- AlMg3Zn in C2/m: PET-OMat-S (machine-learned potential) (remark: without LO-TO splitting) highest zone-center phonon 310 cm⁻¹